Calculated properties

The (110) face of Fe-Ni-Cu compound FeNiCu2 (P4mm) (d_slab = 3.5 Å) was studied in PBEsol+DMFT, where its largest long-lived d-shell local moment in the paramagnetic state equals 2.736 Bohr magnetons and its largest instantaneous d-shell moment m_inst equals 2.870 Bohr magnetons.

Within DFT-HSE06, a neutral Bi vacancy in Rh6B2Sn3Bi2 (P-62m) (26-atom cell) is found to have a density of states within about 0.4 eV of the Fermi energy of 0.296 states/eV per atom.

A neutral S-on-Zn antisite defect (S_Zn) in Zn4SSe3 (P-43m) (supercell size: 32 atoms) was studied in DD-r2SCANH, where its theoretical maximum bandgap in the neighbourhood of the Fermi energy equals 2.311 eV and its theoretical HOMO-LUMO energy gap ΔE_HL equals 2.311 eV.

Within PBEsol+SOC, Ir incorporated on the Si sublattice (Ir_Si) in sinoite (Si2N2O) (1 out of 24) is found to have a total spin magnetic moment of the cell of 0.950 Bohr magnetons, a highest spin moment of any atom of 0.496 Bohr magnetons and a maximum magnitude of the site-projected orbital moment of 0.017 Bohr magnetons.

Sc10Sb3As5Se2 (Pm) was studied in HISS, where its theoretical band-gap energy equals 0.0 eV.

A neutral O vacancy (V_O) in beryllium oxide (BeO) (P6_3/m) (36-atom host supercell, Be-rich regime) was studied in DFT-PBEsol, where its defect formation energy equals 1.8 eV.

The (010) face of Bi3SbSe6 (P2_1/m) (d_slab = 6.1 Å) was studied in DFT-HSE06 (remark: doubtful: the cells may differ in a second way, such as a distortion that only some of them made, so their differences needn't come from the stated change), where its EA equals 3.9 eV.

Within HISS, the Co-Cu-Al compound Co3CuAl2 (P4mm) is found to have a theoretical band-gap energy of 0.0 eV.